Calculated properties

Ni2CoMo2 [#107]; MACE-MPA-0 (machine-learned potential); shear modulus (VRH average): 60.84 GPa; Young's modulus (Voigt–Reuss–Hill average): 166.2 GPa; C11: 313.1 GPa; C12: 139.8 GPa; C13: 174.2 GPa; C33: 258.7 GPa